First-principles data

| Formula | Space group | Method | Average distance between Ir and its 6 nearest neighbours [Å] |
|---|---|---|---|
| IrP$_{2}$ | P2$_{1}$/c | HSE06 | 2.363 |